Simulation summary

[DFT-HSE06] HgCd2BeTe4 (I-42m, #121): density ρ = 6.230 g/cm^3, average nearest-neighbour interatomic distance = 2.603 Å, a-axis lattice constant = 6.318 Å, c-axis lattice parameter = 12.62 Å, mean Cd–neighbor distance (4 nearest neighbors) = 2.824 Å, mean Hg–neighbor distance (4 nearest neighbors) = 2.860 Å
[BEEF-vdW] InGeGaSe3 (Fmm2): cell volume per atom = 25 Å³ per atom
[r²SCAN+D4] Rb2Ra2O3 (C2/m): electron effective mass m* = 0.40 m_0
[DFT-r2SCAN] CdSnZn2Te4 (I-4), +1.5% uniaxial strain along [001], other dimensions held (remark: without LO-TO splitting): highest-frequency Γ mode without LO–TO splitting = 166 cm^-1
[DFT-r2SCAN] AlBP2 (Cm, #8): bulk modulus B = 115 GPa
[DFT-r2SCAN] NiBiIn4 (P4/mmm) (remark: without LO-TO splitting): highest-frequency Γ mode without LO–TO splitting = 175 cm^-1
[DFT-PBEsol] ZnSiN2 (R-3m, #166) (remark: without LO-TO splitting): highest-frequency Γ mode without LO–TO splitting = 722 cm^-1
[rVV10] TiSn2S3Se3 (P3m1, #156): c33 = 35.90 GPa, c44 = 8.11 GPa, ν_VRH = 0.281
[DFT-HSE06] SnGaAlMgAs4 (I-4, #82), P = 1 GPa: calculated direct band gap = 1.603 eV
[DFT-r2SCAN] Rh3Sn (I4/mmm), -1% biaxial strain in the (100) plane: calculated bandgap = 0.0 eV
[TPSSh] zinc-blende SiGe (F-43m, #216): cell volume per atom = 21 Å³ per atom
[PET-OMat-S (machine-learned potential)] PbMg2SiP4 (I-4, #82): cell volume per atom = 24 Å³ per atom
[HISS+SOC] TiW3N4 (Pm, #6): DOS within ~0.2 eV of EF = 0.066 states/eV per atom
[DFT-HSE06] Zr4YO9 (P1, #1), P = 5 GPa: DOS within ~0.4 eV of EF = 0.177 states/eV per atom
[r²SCAN+D3(BJ)] PtSSe (R-3m, #166), +1.8% shear, axes [1-100] and [0001] (remark: without LO-TO splitting): highest-frequency Γ mode without LO–TO splitting = 336 cm^-1
[MACE-MPA-0 (machine-learned potential)] GaRh3 (Pm-3m, #221): ΔHf = -0.3 eV per atom
[DFT-r2SCAN] NaMgAs (F-43m): a-axis lattice constant = 6.486 Å, density ρ = 2.975 g/cm^3, average nearest-neighbour interatomic distance = 2.808 Å
[DFT-PBEsol] Pd2Te (P63/mmc): calculated bandgap = 0.0 eV
[HISS] RuB2 (Pmmn, #59), (100) in-plane biaxial strain of +0.5% (remark: without LO-TO splitting): highest-frequency Γ mode without LO–TO splitting = 874 cm^-1
[DFT-HSE06] langasite-type Ca3Al3Si2NbO14: calculated bandgap = 5.6 eV
[SevenNet-l3i5 (machine-learned potential)] SnLa2N (R-3m, #166): c44 = 40.00 GPa, ν_VRH = 0.338, aggregate compressional wave velocity VP = 4.109 km/s, polycrystalline shear wave velocity = 2.035 km/s, Debye temperature ΘD from the average sound velocity = 233.7 K
[DFT-PBEsol] Sb6GaP4As3 (R3m, #160), same cell size and shape as In6GaP4As3: lowest zone-center optical phonon frequency (negative if imaginary) = -55.57 cm^-1
[rev-vdW-DF2] In2TeS4 (C2/m, #12): hole conductivity effective mass (directional harmonic mean) = 0.706 m_0
[MS-PBEl] ZnS (P6_3mc, #186), P = 10 GPa: calculated direct band gap = 3.064 eV; vs experimental value: ZnS (sphalerite, F-43m) at ambient pressure: band gap = 3.7 eV (0 K)